1. monoclinic LaScI2Br2 (space group Pm, #6): rVV10 volume 34 Å³ per atom
2. rhombohedral Mg4Rh2AuCu (space group R-3m, #166), neutral V_{Mg} (8-fold site), 32-atom cell: r²SCAN+SOC density of states within about 0.4 eV of the Fermi level 0.351 states/eV per atom
3. tetragonal Zr3AgZn2 (space group P4/mmm, #123), neutral Ag_{Zr} (13-fold site), 24-atom cell: HISS density of states within about 0.4 eV of the Fermi level 0.529 states/eV per atom
4. tetragonal Rb2TeO2F4 (space group I4/m, #87), (101) facet, 10.2 Å film: r2SCAN calculated band gap 4.2 eV
5. cubic HfPdCuGa (space group F-43m, #216), (110) facet, 4.4 Å film: r2SCAN density of states within about 0.2 eV of the Fermi level 0.592 states/eV per atom
6. 24R-SiC, Re_{Si} (site 6 of 8), 4.17% Re: PBEsol calculated widest gap near the Fermi level 0.732 eV, calculated gap between filled and empty levels 0.000 eV [experiment: undoped SiC (24R, R3m): band gap = 2.73 eV]
7. triclinic Hf2Ta5MoC6 (space group P1, #1), neutral Mo_{Hf} (site 2 of 2), 28-atom cell, from the pure elements: MS-B86bl (remark: doubtful: it includes the strain energy of another functional's geometry) defect formation energy 2.0 eV
8. rhombohedral CsICl6 (space group R-3m, #166), (11-20) facet, 5.0 Å film: PBEsol electron affinity 5.1 eV